Relaxed structures from a DFT study of Co on Mo's site beside a vacancy of Te in free-standing monolayer 2H-MoTe2

They can include metastable forms and reference structures, such as a clean host or a free molecule. Learned potentials proposed many of the starting structures, and made any amorphous part.

A slab (CoMo35Te71, charge +2, net moment 1 μB), relaxed in HSE06:
107
Lattice="21.0747 0 0 -10.5374 18.2512 0 0 0 20" pbc="T T F"
Te 3.58 2.008 8.129
Te 17.491 2.027 8.113
Te -1.764 5.08 8.077
Te 1.759 5.092 8.113
Te 7.056 2.029 8.199
Te 10.532 2.037 8.196
Te 14.034 2.046 8.246
Te 8.777 5.085 8.213
Te 12.274 5.092 8.209
Te 15.791 5.107 8.195
Te -3.526 8.103 8.22
Te 3.523 8.141 8.19
Te 7.026 8.128 8.198
Te 10.521 8.133 8.207
Te 14.026 8.128 8.201
Te -5.262 11.145 8.209
Te -1.749 11.137 8.202
Te 1.753 11.156 8.199
Te 5.266 11.162 8.216
Te 8.774 11.173 8.21
Te 12.29 11.165 8.214
Te -6.983 14.164 8.175
Te -3.498 14.181 8.217
Te 0.001 14.186 8.21
Te 3.507 14.199 8.222
Te 7.002 14.196 8.176
Te 10.537 14.224 8.236
Te -8.727 17.219 8.223
Te -5.234 17.222 8.206
Te -1.743 17.237 8.212
Te 1.744 17.241 8.205
Te 5.228 17.226 8.179
Te 5.249 5.083 8.259
Te 0.014 8.062 8.268
Te 8.745 17.298 8.284
Mo 7.04 0.004 10
Mo 10.544 0.019 10.001
Mo 3.598 0.055 10
Mo 17.399 0.114 10
Te -0.031 1.919 9.999
Mo 5.293 2.994 10
Mo 8.792 3.044 10.001
Mo 12.255 3.064 10.001
Mo 15.841 3.114 10
Mo 2.134 3.272 10
Mo 18.88 3.335 10
Mo -0.033 5.925 10
Mo 17.585 6.027 10
Mo 3.431 6.139 10
Mo 7.031 6.117 10
Mo 10.53 6.111 10.001
Mo 14.055 6.099 10.001
Mo -1.772 9.117 10
Mo 1.799 9.14 10
Mo 5.276 9.126 10
Mo 8.767 9.146 10
Mo 12.281 9.133 10
Mo 15.779 9.12 10
Mo -3.499 12.145 10
Mo -7.01 12.17 10
Mo 0 12.152 10
Mo 3.5 12.165 10
Mo 7.018 12.196 10
Mo 10.532 12.178 10
Mo -8.68 15.17 10
Mo -5.271 15.193 10
Mo -1.746 15.206 10
Mo 1.743 15.219 10
Mo 5.288 15.226 10
Mo 8.698 15.199 10
Co 10.612 17.612 9.999
Mo 3.514 18.223 10
Te 5.249 5.083 11.742
Te 0.014 8.062 11.732
Te 8.745 17.298 11.715
Te 7.056 2.029 11.801
Te 10.532 2.037 11.805
Te 14.035 2.046 11.755
Te 8.777 5.085 11.788
Te 12.274 5.092 11.792
Te 15.791 5.106 11.806
Te -3.526 8.103 11.78
Te 3.523 8.14 11.81
Te 7.026 8.128 11.803
Te 10.521 8.133 11.794
Te 14.026 8.128 11.8
Te -5.262 11.145 11.791
Te -1.749 11.137 11.799
Te 1.753 11.156 11.802
Te 5.266 11.162 11.785
Te 8.774 11.173 11.791
Te 12.29 11.165 11.787
Te -6.984 14.165 11.825
Te -3.498 14.182 11.784
Te 0.001 14.186 11.791
Te 3.507 14.2 11.778
Te 7.002 14.196 11.824
Te 10.537 14.224 11.764
Te -8.728 17.219 11.776
Te -5.235 17.222 11.794
Te -1.743 17.237 11.789
Te 1.744 17.241 11.796
Te 5.228 17.226 11.821
Te 3.579 2.007 11.871
Te 17.492 2.027 11.887
Te -1.764 5.079 11.923
Te 1.759 5.091 11.887

A slab (CoMo35Te71, charge +1), relaxed in HSE06:
107
Lattice="21.0747 0 0 -10.5374 18.2512 0 0 0 20" pbc="T T F"
Te 13.949 1.925 8.13
Te 3.473 2.085 8.13
Te 1.802 5.131 8.101
Te -3.47 8.234 8.132
Te 17.497 1.798 8.201
Te 10.511 2.026 8.213
Te 6.983 2.057 8.246
Te 12.383 5.039 8.225
Te 5.301 5.098 8.184
Te 8.824 5.08 8.21
Te -1.589 5.174 8.206
Te 3.535 8.115 8.248
Te 7.068 8.116 8.21
Te 10.598 8.094 8.212
Te 14.126 8.055 8.219
Te 0.023 8.197 8.205
Te 5.273 11.14 8.2
Te 8.804 11.138 8.214
Te 12.315 11.138 8.217
Te -5.28 11.178 8.222
Te -1.761 11.219 8.205
Te 1.75 11.179 8.199
Te -7.075 14.239 8.2
Te -3.569 14.238 8.222
Te -0.05 14.209 8.2
Te 3.461 14.151 8.203
Te 6.999 14.155 8.226
Te 10.543 14.188 8.201
Te 5.143 17.131 8.18
Te 1.677 17.197 8.215
Te 8.715 17.175 8.2
Te -5.339 17.28 8.197
Te -1.816 17.254 8.202
Te 16.049 4.931 8.322
Te -8.948 17.401 8.335
Mo 3.531 0.17 10
Te -0.283 2.119 10.001
Mo 15.648 2.728 10
Mo 12.31 2.997 10
Mo 5.187 3.128 10
Mo 8.782 3.063 10
Mo 1.998 3.287 10
Mo 18.114 3.715 10.001
Mo 3.541 6.016 10
Mo 14.17 6.021 10
Mo 7.046 6.083 10
Mo 10.602 6.066 10
Mo 0.223 6.18 10
Mo -3.295 6.356 10
Mo -5.22 9.122 10
Mo 5.313 9.133 10
Mo 8.834 9.106 10
Mo 12.361 9.093 10
Mo -1.763 9.198 10
Mo 1.753 9.179 10
Mo 3.506 12.143 10
Mo 7.022 12.125 10
Mo -7.036 12.204 10
Mo -3.526 12.204 10
Mo -0.005 12.2 10
Mo 10.553 12.16 10
Mo -1.795 15.238 10
Mo 1.705 15.173 10
Mo 5.194 15.156 10
Mo 8.781 15.163 10
Mo 12.258 15.238 10
Mo -5.347 15.263 10
Co 10.292 17.821 10.001
Mo 6.907 18.013 10
Mo -3.576 18.246 10
Mo -0.063 18.248 10
Mo 3.436 18.208 10
Te 16.049 4.931 11.678
Te -8.948 17.401 11.665
Te 17.497 1.798 11.8
Te 10.511 2.025 11.787
Te 6.983 2.057 11.754
Te 12.383 5.039 11.775
Te 5.302 5.098 11.815
Te 8.824 5.08 11.789
Te -1.589 5.175 11.795
Te 3.535 8.115 11.752
Te 7.068 8.116 11.79
Te 10.598 8.094 11.787
Te 14.126 8.055 11.781
Te 0.023 8.198 11.795
Te 5.273 11.139 11.799
Te 8.804 11.138 11.786
Te 12.315 11.138 11.782
Te -5.28 11.179 11.778
Te -1.761 11.22 11.794
Te 1.75 11.179 11.801
Te -7.075 14.239 11.8
Te -3.568 14.238 11.777
Te -0.051 14.209 11.799
Te 3.461 14.151 11.797
Te 6.999 14.154 11.774
Te 10.543 14.188 11.799
Te 5.143 17.131 11.82
Te 1.676 17.197 11.784
Te 8.715 17.174 11.801
Te -5.339 17.28 11.802
Te -1.817 17.254 11.797
Te 13.949 1.924 11.87
Te 3.474 2.085 11.87
Te 1.802 5.131 11.899
Te -3.47 8.234 11.868

A slab (CoMo35Te71, charge +1, net moment 2 μB), relaxed in HSE06:
107
Lattice="21.0747 0 0 -10.5374 18.2512 0 0 0 20" pbc="T T F"
Te 3.602 2.027 8.125
Te 17.497 2.008 8.114
Te -1.75 5.082 8.105
Te 1.773 5.098 8.094
Te 7.07 2.03 8.195
Te 10.543 2.038 8.221
Te 14.009 2.017 8.172
Te 8.79 5.084 8.2
Te 12.299 5.078 8.203
Te -3.514 8.137 8.178
Te 3.517 8.142 8.181
Te 7.034 8.126 8.194
Te 10.544 8.124 8.236
Te 14.05 8.119 8.188
Te 5.255 11.148 8.233
Te -5.268 11.152 8.237
Te -1.756 11.159 8.19
Te 1.743 11.154 8.193
Te 8.776 11.166 8.204
Te 12.296 11.17 8.207
Te -7.003 14.196 8.168
Te -3.514 14.2 8.215
Te -0.008 14.19 8.224
Te 3.491 14.188 8.206
Te 6.969 14.166 8.164
Te -5.231 17.233 8.195
Te -1.747 17.24 8.202
Te 1.741 17.236 8.206
Te 5.226 17.223 8.212
Te 8.72 17.221 8.223
Te 5.259 5.095 8.276
Te 15.84 5.063 8.305
Te -0.003 8.062 8.305
Te 10.526 14.226 8.258
Te -8.765 17.294 8.275
Mo 7.048 0.005 10
Mo 14.021 0.021 10
Mo 3.643 0.086 9.999
Mo 17.464 0.059 9.999
Te 0.021 1.924 9.998
Mo 15.756 2.912 10
Mo 5.318 2.99 10
Mo 12.314 3.046 10.001
Mo 8.786 3.06 10.001
Mo 2.179 3.303 10
Mo 18.901 3.263 10
Mo 0.011 5.891 10
Mo 7.063 6.125 10.001
Mo 10.542 6.068 10.001
Mo 14.019 6.124 10
Mo -3.374 6.156 10
Mo 3.418 6.157 10
Mo 5.272 9.098 10
Mo 12.328 9.149 10
Mo 15.803 9.089 10
Mo -1.821 9.161 10
Mo 1.814 9.154 10
Mo 8.761 9.151 10
Mo -0.008 12.143 10
Mo -7.036 12.204 10
Mo -3.487 12.175 10
Mo 3.475 12.172 10
Mo 7.024 12.185 10
Mo 10.532 12.157 10
Mo -8.683 15.199 9.999
Mo -5.289 15.213 10
Mo -1.764 15.225 10
Mo 1.756 15.215 10
Mo 5.257 15.182 10
Mo 8.639 15.175 9.999
Co 10.449 17.605 9.998
Mo -0.004 18.248 10
Te 5.258 5.095 11.724
Te 15.84 5.063 11.695
Te -0.003 8.062 11.696
Te 10.526 14.226 11.741
Te -8.766 17.295 11.722
Te 7.069 2.03 11.806
Te 10.543 2.038 11.78
Te 14.009 2.017 11.828
Te 8.79 5.084 11.801
Te 12.299 5.078 11.798
Te -3.514 8.137 11.822
Te 3.517 8.142 11.82
Te 7.034 8.126 11.807
Te 10.544 8.125 11.765
Te 14.05 8.119 11.812
Te 5.256 11.148 11.767
Te -5.269 11.152 11.763
Te -1.756 11.159 11.81
Te 1.743 11.154 11.808
Te 8.776 11.166 11.796
Te 12.296 11.17 11.793
Te -7.003 14.196 11.831
Te -3.514 14.201 11.785
Te -0.008 14.19 11.777
Te 3.491 14.188 11.795
Te 6.969 14.166 11.835
Te -5.232 17.233 11.804
Te -1.747 17.24 11.799
Te 1.742 17.236 11.794
Te 5.227 17.223 11.787
Te 8.72 17.222 11.774
Te 3.601 2.027 11.875
Te 17.498 2.008 11.885
Te -1.75 5.082 11.895
Te 1.773 5.098 11.906

A slab (CoMo35Te71, charge -1, net moment 2 μB), relaxed in HSE06:
107
Lattice="21.0747 0 0 -10.5374 18.2512 0 0 0 20" pbc="T T F"
Te 3.587 2.009 8.142
Te 17.51 1.992 8.144
Te -1.759 5.111 8.109
Te 1.765 5.119 8.106
Te 7.063 2.019 8.199
Te 10.543 2.03 8.23
Te 14.024 2.018 8.195
Te 8.783 5.075 8.203
Te 12.299 5.074 8.203
Te 7.026 8.117 8.197
Te 10.539 8.122 8.244
Te 14.05 8.118 8.197
Te -3.516 8.155 8.175
Te 3.511 8.159 8.169
Te 5.253 11.149 8.245
Te -5.266 11.159 8.243
Te -1.754 11.165 8.189
Te 1.741 11.163 8.189
Te 8.775 11.165 8.204
Te 12.296 11.171 8.206
Te -6.984 14.186 8.156
Te -3.5 14.195 8.21
Te -0.004 14.19 8.229
Te 3.485 14.187 8.203
Te 6.957 14.156 8.15
Te -5.22 17.216 8.207
Te -1.738 17.232 8.198
Te 1.742 17.231 8.199
Te 5.224 17.208 8.226
Te 8.721 17.211 8.222
Te 5.232 5.084 8.298
Te 15.846 5.074 8.296
Te -0.002 8.084 8.307
Te 10.528 14.238 8.291
Te -8.773 17.279 8.281
Mo 3.632 0.039 10
Mo 14.001 -0.001 10
Mo 17.485 0.017 10
Te 0.022 1.844 10
Mo 5.308 2.962 10
Mo 15.781 2.951 10
Mo 8.78 3.056 10
Mo 12.309 3.054 10
Mo 2.138 3.306 10
Mo 18.961 3.289 10
Mo 0.001 5.928 10
Mo 7.064 6.12 10
Mo 10.54 6.062 10
Mo 14.018 6.117 10
Mo -3.401 6.191 10
Mo 3.398 6.205 10
Mo 5.261 9.091 10
Mo 15.806 9.1 10
Mo -1.825 9.176 10
Mo 1.822 9.177 10
Mo 8.75 9.152 10
Mo 12.327 9.154 10
Mo -0.005 12.142 10.001
Mo 10.532 12.139 10
Mo -7.038 12.206 10
Mo -3.476 12.18 10
Mo 3.461 12.179 10.001
Mo 7.029 12.189 10
Mo -8.629 15.195 10
Mo -5.268 15.177 10
Mo -1.761 15.223 10.001
Mo 1.758 15.219 10.001
Mo 5.25 15.15 10.001
Mo 8.591 15.17 10
Co 10.448 17.526 10.001
Mo -3.461 18.243 10
Mo 0.003 18.228 10
Te 5.232 5.084 11.702
Te 15.846 5.074 11.704
Te -0.002 8.084 11.693
Te 10.529 14.238 11.71
Te -8.773 17.279 11.72
Te 7.063 2.019 11.801
Te 10.543 2.03 11.77
Te 14.025 2.018 11.805
Te 8.783 5.075 11.798
Te 12.299 5.075 11.797
Te 7.026 8.117 11.803
Te 10.539 8.122 11.757
Te 14.049 8.118 11.803
Te -3.517 8.155 11.826
Te 3.511 8.158 11.831
Te 5.253 11.149 11.756
Te -5.266 11.159 11.758
Te -1.754 11.165 11.812
Te 1.741 11.163 11.812
Te 8.775 11.165 11.796
Te 12.296 11.171 11.794
Te -6.985 14.186 11.845
Te -3.5 14.195 11.791
Te -0.004 14.19 11.772
Te 3.485 14.186 11.798
Te -5.22 17.216 11.794
Te -1.738 17.232 11.803
Te 1.742 17.231 11.802
Te 5.224 17.208 11.775
Te 8.721 17.21 11.779
Te 3.587 2.01 11.859
Te 17.51 1.993 11.856
Te -1.759 5.111 11.892
Te 1.766 5.119 11.894
Te 6.958 14.156 11.851

A slab (CoMo35Te71, charge -2, net moment 1 μB), relaxed in HSE06:
107
Lattice="21.0747 0 0 -10.5374 18.2512 0 0 0 20" pbc="T T F"
Te -1.76 5.102 8.119
Te 1.76 5.1 8.12
Te 3.569 1.993 8.155
Te 7.052 2.012 8.207
Te 10.537 2.023 8.226
Te 14.023 2.012 8.208
Te 17.506 1.993 8.156
Te 8.778 5.071 8.208
Te 12.298 5.071 8.209
Te -3.513 8.149 8.178
Te 3.513 8.149 8.178
Te 7.025 8.117 8.204
Te 10.537 8.121 8.236
Te 14.05 8.117 8.204
Te -5.256 11.15 8.231
Te 5.256 11.149 8.231
Te -1.747 11.155 8.193
Te 1.747 11.155 8.193
Te 8.778 11.172 8.215
Te 12.297 11.171 8.214
Te -6.983 14.177 8.179
Te -3.493 14.182 8.213
Te 0 14.181 8.222
Te 3.493 14.181 8.213
Te 6.982 14.176 8.178
Te -5.197 17.201 8.193
Te -1.734 17.221 8.2
Te 1.734 17.222 8.2
Te 5.197 17.201 8.192
Te 5.23 5.076 8.285
Te 15.845 5.076 8.284
Te 0 8.079 8.294
Te 10.538 14.24 8.26
Te -8.732 17.258 8.277
Te 8.73 17.257 8.277
Mo 3.677 0.007 10
Mo 17.397 0.006 10
Te 0 1.712 9.999
Mo 5.294 2.971 10
Mo 8.78 3.047 10
Mo 12.295 3.047 10
Mo 15.78 2.972 10
Mo 2.073 3.258 10
Mo 19 3.262 10
Mo 0 5.945 10
Mo 7.049 6.111 10
Mo 10.538 6.068 10
Mo 14.027 6.111 10
Mo -3.413 6.186 10
Mo 3.412 6.185 10
Mo 5.263 9.105 10
Mo 8.76 9.146 10
Mo 12.315 9.146 10
Mo 15.812 9.105 10
Mo -1.811 9.164 10
Mo 1.812 9.163 10
Mo 0 12.142 10
Mo -7.013 12.179 10.001
Mo -3.475 12.163 10
Mo 3.476 12.163 10.001
Mo 7.013 12.179 10.001
Mo 10.538 12.169 10.001
Mo -8.66 15.178 10
Mo -5.249 15.176 10.001
Mo -1.749 15.208 10.001
Mo 1.749 15.207 10.001
Mo 5.249 15.176 10.001
Mo 8.66 15.176 10.001
Co 10.537 17.467 9.999
Mo -3.457 18.227 10
Mo 0 18.226 10
Mo 3.458 18.227 10.001
Te 5.23 5.075 11.715
Te 15.845 5.076 11.715
Te 0 8.079 11.706
Te 10.538 14.24 11.741
Te -8.733 17.259 11.723
Te 8.731 17.258 11.722
Te 3.569 1.994 11.845
Te 7.052 2.012 11.793
Te 10.537 2.023 11.774
Te 14.023 2.012 11.793
Te 17.506 1.994 11.845
Te 8.778 5.071 11.792
Te 12.298 5.071 11.791
Te -3.512 8.149 11.822
Te 3.513 8.149 11.822
Te 7.025 8.117 11.796
Te 10.537 8.12 11.764
Te 14.05 8.117 11.796
Te -5.256 11.149 11.77
Te 5.256 11.149 11.77
Te -1.747 11.155 11.807
Te 1.747 11.155 11.808
Te 8.778 11.172 11.786
Te 12.297 11.171 11.787
Te -6.983 14.177 11.823
Te -3.493 14.182 11.788
Te 0 14.18 11.779
Te 3.493 14.181 11.788
Te 6.983 14.176 11.823
Te -5.197 17.201 11.808
Te -1.734 17.222 11.801
Te 1.734 17.222 11.801
Te 5.198 17.201 11.809
Te -1.76 5.102 11.881
Te 1.76 5.1 11.879

A slab (CoMo35Te71, charge -2, net moment 3 μB), relaxed in HSE06:
107
Lattice="21.0747 0 0 -10.5374 18.2512 0 0 0 20" pbc="T T F"
Te -1.752 5.137 8.096
Te 1.757 5.14 8.094
Te 3.559 1.985 8.168
Te 7.055 2.005 8.199
Te 10.542 2.02 8.229
Te 14.03 2.006 8.196
Te 17.531 1.976 8.168
Te 8.777 5.063 8.206
Te 12.304 5.063 8.207
Te 7.022 8.104 8.201
Te 10.539 8.106 8.238
Te 14.054 8.107 8.201
Te -3.514 8.162 8.173
Te 3.514 8.163 8.169
Te 5.253 11.144 8.232
Te 8.774 11.148 8.21
Te -5.261 11.154 8.233
Te -1.749 11.166 8.188
Te 1.746 11.166 8.188
Te 12.299 11.155 8.212
Te -6.996 14.181 8.178
Te -3.498 14.185 8.209
Te 0 14.186 8.222
Te 3.494 14.18 8.206
Te 6.979 14.155 8.175
Te 10.529 14.195 8.249
Te -5.211 17.198 8.197
Te -1.735 17.221 8.199
Te 1.743 17.221 8.2
Te 5.219 17.196 8.208
Te 8.728 17.192 8.218
Te 5.217 5.068 8.3
Te 15.861 5.064 8.297
Te 0.001 8.097 8.304
Te -8.771 17.252 8.279
Te 0.019 1.89 10.003
Mo 5.303 2.947 10
Mo 15.782 2.942 10
Mo 8.777 3.041 9.999
Mo 12.31 3.039 9.999
Mo 18.964 3.343 10
Mo 2.129 3.353 10
Mo 0.002 5.948 10
Mo 7.05 6.104 9.999
Mo 10.54 6.052 9.999
Mo 14.031 6.103 9.999
Mo -3.392 6.205 9.999
Mo 3.39 6.214 10
Mo 5.261 9.098 9.999
Mo 8.755 9.129 9.999
Mo 12.32 9.131 9.999
Mo 15.811 9.104 9.999
Mo -1.821 9.181 9.999
Mo 1.824 9.182 9.999
Mo -0.001 12.146 9.999
Mo 10.533 12.138 10
Mo -7.019 12.181 9.999
Mo -3.476 12.17 9.999
Mo 3.472 12.168 9.999
Mo 7.014 12.165 9.999
Mo -8.698 15.138 10
Mo 8.67 15.129 10
Mo -5.252 15.178 10
Mo -1.753 15.209 9.999
Mo 1.757 15.207 9.999
Mo 5.25 15.161 10
Co 10.441 17.54 10.001
Mo -6.893 18.233 10
Mo -3.46 18.228 10
Mo 0.004 18.22 9.999
Mo 3.468 18.234 9.999
Mo 6.925 18.219 10
Te 5.217 5.069 11.699
Te 15.861 5.065 11.701
Te 0.001 8.098 11.695
Te -8.77 17.251 11.723
Te 3.559 1.985 11.832
Te 7.056 2.005 11.8
Te 10.542 2.019 11.769
Te 14.03 2.006 11.803
Te 17.53 1.976 11.832
Te 8.777 5.063 11.792
Te 12.304 5.063 11.792
Te 7.022 8.104 11.798
Te 10.539 8.106 11.761
Te 14.054 8.107 11.797
Te -3.515 8.163 11.826
Te 3.514 8.164 11.83
Te 5.253 11.144 11.766
Te 8.774 11.148 11.789
Te -5.26 11.154 11.766
Te -1.749 11.167 11.81
Te 1.746 11.166 11.81
Te 12.299 11.154 11.786
Te -6.995 14.18 11.822
Te -3.497 14.185 11.789
Te 0 14.185 11.775
Te 3.493 14.18 11.793
Te 6.978 14.154 11.824
Te 10.529 14.194 11.751
Te -5.21 17.198 11.803
Te -1.735 17.221 11.799
Te 1.743 17.221 11.798
Te 5.218 17.195 11.791
Te 8.727 17.191 11.783
Te -1.752 5.138 11.904
Te 1.757 5.141 11.906

A slab (CoMo35Te71, charge +2, net moment 1 μB), relaxed in rev-vdW-DF2:
107
Lattice="21.2289 0 0 -10.6145 18.3848 0 0 0 20" pbc="T T F"
Te 14.059 1.936 8.103
Te 3.506 2.108 8.09
Te 1.812 5.16 8.081
Te -3.496 8.285 8.103
Te 8.786 17.308 8.133
Te 17.655 1.81 8.171
Te 10.593 2.04 8.189
Te 7.041 2.074 8.214
Te 5.341 5.133 8.169
Te 8.892 5.116 8.186
Te 12.477 5.069 8.192
Te -1.6 5.191 8.17
Te 10.675 8.149 8.192
Te 14.228 8.113 8.196
Te 3.563 8.175 8.22
Te 7.119 8.171 8.179
Te 0.019 8.25 8.184
Te 5.311 11.219 8.178
Te 8.867 11.218 8.192
Te 12.4 11.218 8.181
Te -5.328 11.262 8.202
Te -1.779 11.301 8.182
Te 1.761 11.256 8.174
Te -3.6 14.342 8.193
Te -0.056 14.313 8.177
Te 3.488 14.26 8.186
Te 7.047 14.263 8.194
Te 10.603 14.301 8.186
Te -7.14 14.352 8.18
Te 1.691 17.322 8.185
Te 5.194 17.265 8.155
Te -5.385 17.411 8.177
Te -1.831 17.384 8.183
Te 16.163 4.962 8.308
Te -9.022 17.549 8.315
Mo 7.007 0.008 10
Mo 3.547 0.189 10
Te -0.27 2.099 9.999
Mo 15.773 2.728 9.999
Mo 12.409 3.018 9.999
Mo 5.232 3.129 10
Mo 8.846 3.082 10
Mo 2.032 3.289 10
Mo 18.252 3.735 9.999
Mo 3.559 6.072 10
Mo 7.104 6.131 10
Mo 10.69 6.1 9.999
Mo 14.265 6.059 9.999
Mo 0.209 6.215 10
Mo -3.311 6.398 9.999
Mo -5.254 9.185 9.999
Mo 1.769 9.237 10
Mo 5.358 9.196 10
Mo 8.891 9.168 9.999
Mo 12.449 9.17 9.999
Mo -1.78 9.262 9.999
Mo 3.531 12.231 9.999
Mo 7.074 12.228 9.999
Mo -3.559 12.297 9.999
Mo -0.005 12.287 9.999
Mo 10.638 12.25 9.999
Mo 14.119 12.296 9.999
Mo -1.817 15.347 9.999
Mo 1.715 15.291 9.999
Mo 5.251 15.28 9.999
Mo 8.815 15.32 9.999
Mo -5.388 15.373 10
Mo 12.332 15.381 9.999
Co 10.324 17.905 9.999
Mo 6.996 18.122 9.999
Mo 3.467 18.334 9.999
Mo -0.052 18.381 9.999
Te 16.163 4.962 11.69
Te -9.022 17.549 11.683
Te 17.654 1.81 11.827
Te 10.593 2.04 11.809
Te 7.041 2.074 11.786
Te 5.341 5.134 11.83
Te 8.893 5.116 11.813
Te 12.477 5.069 11.806
Te -1.601 5.191 11.828
Te 10.675 8.149 11.806
Te 14.228 8.113 11.802
Te 3.563 8.175 11.78
Te 7.119 8.171 11.82
Te 0.018 8.251 11.816
Te 5.311 11.219 11.821
Te 8.867 11.218 11.806
Te 12.4 11.218 11.817
Te -5.329 11.262 11.796
Te -1.779 11.301 11.816
Te 1.761 11.256 11.824
Te -3.6 14.342 11.806
Te -0.055 14.313 11.822
Te 3.488 14.26 11.813
Te 7.047 14.263 11.804
Te 10.603 14.301 11.812
Te -7.14 14.352 11.819
Te 1.691 17.322 11.814
Te 5.194 17.265 11.843
Te -5.385 17.411 11.823
Te -1.831 17.384 11.816
Te 14.06 1.936 11.895
Te 3.506 2.107 11.91
Te 1.812 5.16 11.919
Te -3.496 8.285 11.896
Te 8.786 17.308 11.865

A slab (CoMo35Te71, charge +1, net moment 2 μB), relaxed in r2SCAN+rVV10:
107
Lattice="21.2375 0 0 -10.6187 18.3922 0 0 0 20" pbc="T T F"
Te 3.619 2.033 8.098
Te 17.675 2.006 8.103
Te -1.761 5.103 8.113
Te 1.785 5.112 8.105
Te 7.115 2.041 8.196
Te 10.631 2.04 8.204
Te 14.145 2.034 8.185
Te 8.861 5.111 8.195
Te 12.398 5.107 8.196
Te -3.546 8.181 8.185
Te 3.547 8.187 8.18
Te 7.088 8.177 8.191
Te 10.626 8.175 8.212
Te 14.16 8.172 8.191
Te -5.319 11.243 8.215
Te -1.774 11.234 8.192
Te 1.759 11.231 8.192
Te 5.301 11.23 8.217
Te 8.848 11.235 8.197
Te 12.387 11.246 8.204
Te -7.1 14.324 8.189
Te -3.554 14.307 8.211
Te -0.007 14.296 8.212
Te 3.526 14.293 8.197
Te 7.05 14.272 8.178
Te 10.599 14.314 8.228
Te 8.838 17.347 8.193
Te -5.299 17.368 8.19
Te -1.765 17.369 8.2
Te 1.769 17.363 8.198
Te 5.314 17.358 8.242
Te 5.303 5.12 8.25
Te 15.958 5.089 8.262
Te 0 8.119 8.273
Te -8.909 17.472 8.309
Mo 14.14 0.015 10
Mo 17.734 0.047 10.003
Mo 3.642 0.107 10.001
Te 0.032 1.861 10.003
Mo 5.332 3.016 9.999
Mo 15.934 2.965 10
Mo 8.866 3.069 9.998
Mo 12.404 3.064 9.998
Mo 19.096 3.245 10.001
Mo 2.192 3.273 10
Mo 0.01 5.961 10
Mo 10.629 6.12 9.997
Mo 14.149 6.141 9.998
Mo -3.447 6.159 9.999
Mo 3.467 6.173 9.998
Mo 7.108 6.151 9.997
Mo -1.814 9.204 9.998
Mo 1.813 9.203 9.998
Mo 5.313 9.173 9.998
Mo 8.843 9.201 9.998
Mo 12.405 9.201 9.998
Mo 15.922 9.179 9.998
Mo -0.008 12.239 9.999
Mo -7.093 12.289 10
Mo -3.533 12.259 9.999
Mo 3.514 12.259 9.999
Mo 7.084 12.258 10
Mo 10.607 12.251 10
Mo -8.838 15.344 10.002
Mo -5.341 15.336 10
Mo -1.778 15.332 9.999
Mo 1.773 15.325 9.999
Mo 5.309 15.277 10.001
Mo 8.761 15.322 10.003
Co 10.453 17.805 10.005
Mo -3.535 18.39 9.999
Mo 0.006 18.385 9.999
Te 5.304 5.121 11.746
Te 15.957 5.09 11.737
Te 0 8.12 11.724
Te -8.908 17.472 11.697
Te 7.116 2.042 11.8
Te 10.63 2.041 11.792
Te 14.144 2.035 11.814
Te 8.861 5.112 11.799
Te 12.397 5.108 11.8
Te -3.546 8.182 11.812
Te 3.547 8.188 11.816
Te 7.088 8.177 11.805
Te 10.626 8.175 11.784
Te 14.16 8.172 11.805
Te -5.318 11.243 11.782
Te -1.774 11.234 11.806
Te 1.758 11.231 11.805
Te 5.3 11.229 11.781
Te 8.847 11.233 11.802
Te 12.388 11.245 11.795
Te -7.098 14.323 11.813
Te -3.552 14.306 11.788
Te -0.007 14.296 11.786
Te 3.524 14.291 11.803
Te 7.049 14.269 11.825
Te 10.599 14.312 11.776
Te 8.836 17.346 11.814
Te -5.298 17.367 11.81
Te -1.765 17.369 11.797
Te 1.768 17.362 11.801
Te 5.311 17.358 11.761
Te 3.62 2.035 11.902
Te 17.674 2.008 11.9
Te -1.761 5.105 11.888
Te 1.786 5.113 11.894
